Simulation summary

We ran PBE0 on AlIn3P2Sb2 in Cm and found that its calculated energy gap is 1.5 eV. We ran HSE06 hybrid DFT on the tantalum molybdenum tungsten oxide Ta<sub>2</sub>MoWO<sub>11</sub> in R3m, #160 and found that its calculated energy gap is 4.1 eV. When the calcium niobium titanium oxide Ca<sub>2</sub>NbTiO<sub>6</sub> in P4/mmm, #123 is calculated with DFT-LDA, the calculated energy gap is 0.0 eV. When bulk TaNO (P21/c) is measured, the band gap is 2.5 eV. We ran HSE06@PBE on β-TaNO (001) in P2<sub>1</sub>/c, #14 (t<sub>film</sub> = 10.3 Å) and found that its calculated energy gap is 3.1 eV. Experiment gives bulk LaNiSi (I41md) a band gap of 0 eV (a metal, no gap). We ran DFT (PBE) on the (110) surface of LaNiSi in I41md (7.4 Å film) and found that its calculated energy gap is 0.0 eV. When an isolated sheet of indium gallium sulfide InGaS<sub>2</sub> is calculated with HSE06 hybrid DFT, the calculated energy gap is 2.8 eV. Experiment gives CuAlSe2 (I-42d) a band gap of 2.6 eV. When chalcopyrite CuAlSe<sub>2</sub> in I-42d, #122 is calculated with PBE0, the calculated energy gap is 2.7 eV. When ZnSiN<sub>2</sub> in R3m, #160 is calculated with HSE06@PBE, the calculated energy gap is 2.2 eV. When a (11-20)-oriented surface of Au<sub>2</sub>Ag intermetallic in P-3m1, #164 (t<sub>film</sub> = 7.2 Å) is calculated with DFT (PBE), the calculated energy gap is 0.0 eV. We ran DFT (PBEsol) on the (11-20) surface of NiCu2Al in R-3m (7.8 Å film) and found that its calculated energy gap is 0.0 eV. When a (100)-oriented surface of lanthanum lutetium sulfide LaLuS<sub>3</sub> in P2<sub>1</sub>/m, #11 (t<sub>film</sub> = 20.6 Å) is calculated with DFT (PBEsol), the calculated energy gap is 1.9 eV. We ran HSE06 hybrid DFT on Cd<sub>2</sub>Zn<sub>2</sub>S<sub>3</sub>Te in Pm, #6 and found that its calculated energy gap is 1.7 eV.